Task: estimate the r²SCAN+rVV10 result for diamond(100)-(2×1), with one H on each dimer atom, after replacing 4.0 H per nm² by F (1.01 nm² cell).
Answer: q_F from Bader charge analysis, averaged over added F with 1 C in the first coordination shell -0.69 e and average F–C distance for added F with 1 bonded C neighbours 1.396 angstrom

Q: What does r²SCAN+rVV10 give for HBr-covered hexagonal La2O3(0001) (7.5 HBr per nm², starting from the bare surface) (1.20 nm^2 surface supercell) (remark: a rebuilt layer, which a real surface needn't reach)?
A: The q_H from Bader charge analysis, averaged over added H with 1 O in the first coordination shell is 0.57 e and the average H–O distance for added H with 1 bonded O neighbours is 0.973 angstrom.

Q: What does r²SCAN+rVV10 give for initially clean Rh(100) after adsorption of 7.0 Cl atoms per nm² (1.15 nm^2 surface supercell) (remark: its electronic state is in doubt; r2SCAN+rVV10's magnetism here may be an artefact)?
A: The q_Cl from Bader charge analysis, averaged over added Cl with 4 Rh in the first coordination shell is -0.43 e and the average Cl–Rh distance for added Cl with 4 bonded Rh neighbours is 2.510 angstrom.